Computed values

## IrSn (P21/c, No. 14)
r2SCAN results
⟨dNN⟩ (Sn site, 8-fold coordination): 2.823 angstrom